DFT results

According to r²SCAN+SOC, the neutral La vacancy in In$_{3}$Ag$_{2}$RhLa$_{3}$ (P31m) (27-site supercell) has a density of states within about 0.4 eV of the Fermi level of 0.775 states/eV per atom. According to PBEsol, Li on the Pd site (next to 4 Mo and 8 Pd) in Pd$_{6}$MoMg (P4/mmm) (1 in every 24 substituted) has a density of states within about 0.4 eV of the Fermi level of 0.570 states/eV per atom. According to LDA, Ta$_{4}$Zr$_{3}$C$_{7}$ (P1) has a density of states within about 0.4 eV of the Fermi level of 0.279 states/eV per atom. According to HSE06+D3(BJ), a neutral S vacancy (site 2 of 3) in TaMo3S6Se2 (P-6m2) (48-atom cell) has a density of states within about 0.4 eV of the Fermi level of 0.179 states/eV per atom.